- α-aluminium oxide (space group R-3c), Ta_Al defect, charge -3, spin 1/2, about C1 symmetry, nucleus: Al with 3 O at 1.83 to 1.93 Å, 2.54 Å from the atom with the most spin: hybrid DFT (HSE06) (remark: this charge is never the stable one) ²⁷Al quadrupolar coupling constant 11.3 MHz, asymmetry parameter η 0.20, atomic spin population (Voronoi partitioning) -0.001 electrons, integrated s spin density inside the atomic PAW sphere -0.002 electrons, local p-channel spin population (PAW-sphere projection) -0.002 electrons
- wurtzite AlN (space group P63mc), O on N's site next to Si on Al's site, charge -1, spin 1/2, about Cs symmetry, nucleus: Al with 1 O at 1.82 Å and 3 N at 1.90 to 1.98 Å, 2.87 Å from the atom with the most spin, mean of 2 alike: DD-PBE0 on HSE06 geometries ²⁷Al quadrupolar coupling constant -3.73 MHz, atomic spin population (Voronoi partitioning) 0.122 electrons